Computed values

r²SCAN+rVV10 gives orthorhombic antipolar HfO2 (space group No. 61, Pbca) containing holmium on 6.25% of its cation sites and charge-balancing oxygen vacancies on 1.56% of its O sites (stress-free, one quasi-random Hf30Ho2O63 cell) a Bader charge of Ho (average) of 2.21 e, a Bader charge of Hf (average) of 2.73 e and a Bader charge of O (average) of -1.37 e.